compound; symmetry; case; method; remark; cell volume per atom [Å3/atom]
YGaAl2O6; #146; -; MACE-MPA-0 (machine-learned potential); -; 10
Ti4C3N; Pm-3m; +1.6% biaxial strain in the (001) plane; PET-MAD-S 1.6 (machine-learned potential); -; 10
FeTi2S4; C2/m; +3% biaxial strain in the (001) plane; PBEsol; -; 15
FeCo2Te4; #12; at a pressure of 10 GPa; r2SCAN+rVV10; doubtful; 18